DFT results

Crystal, Symmetry, Theory, Result
WReTe4, P-6m2, rev-vdW-DF2, V/N 25.6 Å3/atom
trigonal Mn3PtNi2Sb3, "P3m1, No. 156", DFT-LDA, density of states within about 0.2 eV of the Fermi energy 0.247 states/eV per atom; electron spin polarization in an energy window around EF 95.37 %; largest local spin magnetic moment μ_spin 3.841 Bohr magnetons